Simulation summary

Task: estimate the r2SCAN+SOC result for HfZr₅In₆ in Immm, No. 71.
Answer: electronic DOS in a window of about ±0.4 eV centered on the Fermi energy 0.604 states/eV per atom